{"formula": "alpha-cristobalite SiO2 (101) surface carrying 4.9 × 10¹⁴ single silanols/cm²", "case": "gain peak (mostly the O-H stretch of OH bonded to Hf; the higher in wavenumber of 2 such) in the infrared difference spectrum (after less before, reacting groups only, field normal to the surface, 20 cm-1 line width) of the step O-Hf(NEtMe)(OH)2* + H2O → O-Hf(OH)3* + HNEtMe (earlier: Hf(NEtMe)4 binds at O-H and loses NEtMe as HNEtMe, then H2O replaces the grafted group's NEtMe with OH, releasing HNEtMe (twice)), 1.6 nm² cell", "xc": "r2SCAN+rVV10", "remark": "not checked against measurements; the product may have lower forms", "per-cell gain in infrared absorption intensity, given as that of one equally tall line [km/mol]": 110}
{"formula": "pristine Si(001)(2×1)", "case": "gain peak (mostly the symmetric Si-H stretch of SiH2 bonded to C and Ge) in the infrared difference spectrum (after less before, reacting groups only, field normal to the surface, 20 cm-1 line width) of the step SiH3CH3(g) → SiH2CH3* + H* (at neighbouring atoms of two dimers in one row (bare Ge and bare Ge)), 2.4 nm² cell", "xc": "r2SCAN+rVV10", "remark": "not checked against measurements; the product may have lower forms", "per-cell gain in infrared absorption intensity, given as that of one equally tall line [km/mol]": 29}